Simulation summary

NaBaZr2O6 (P4/mmm, no. 123) by r2SCAN meta-GGA -> atomic volume 14.6 Å³ per atom